Calculated properties

With r2SCAN with semicore states, we obtain for a Ga atom (bonded to 4 O at 1.84 to 1.86 Å) in amorphous InGaZnO4 with a low mass density of 4.75 g cm⁻³ (quenched, defect-free, sample ID 1) (remark: such values missed their lab check; a learned potential made the glass) a C_Q(⁷¹Ga) of 18.6 MHz.
With PBEsol, we obtain for o-HfO2:Zr (Pca2₁, 50% of cations) with the dopants filling successive neighbouring cation planes stacked along [100] (Hf16Zr16O64 cell at zero stress, coherent polarization reversal along the Pbcm pathway, O ions moving across the cation planes) (remark: the same calculation in r2SCAN+rVV10 missed its lab check; real films switch at far lower fields) an intrinsic coercive field from the maximum slope of the switching path, forward of 16.0 MV/cm and an Ec,int from the path's maximum slope, backward direction of 16.0 MV/cm.